DFT results

GGA-PBEsol gives 15R-ZnS a formation energy of -0.81 eV/atom. Measurements on ZnS (sphalerite, F-43m) find a formation enthalpy of -208.2 kJ/mol (298 K).
GGA-PBEsol predicts that orthorhombic HfSnSi2O8 in Immm, orthorhombic has a formation energy of -2.58 eV/atom.
GGA-PBE predicts that trigonal NbW3S4Se4 in P3m1, trigonal (remark: doubtful: it includes the strain energy of another functional's geometry) has a formation energy of -0.74 eV/atom.
GGA-PBEsol gives rhombohedral NaVSe2 in R-3m, rhombohedral a formation energy of -0.84 eV/atom.
PW91 gives orthorhombic Na2YTe2F in Cmmm, orthorhombic a formation energy of -1.70 eV/atom.
r²SCAN predicts that orthorhombic CsSnI2Br in Imma, orthorhombic (ordered Imma structure) has a formation energy of -1.28 eV/atom.
PET-MAD-S 1.6 (machine-learned potential) predicts that orthorhombic In5Ga3N8 in Cmm2, orthorhombic has a formation energy of -0.28 eV/atom.
GGA-PBE predicts that monoclinic WMoSi4 in P2, monoclinic (remark: doubtful: it includes the strain energy of another functional's geometry) has a formation energy of -0.33 eV/atom.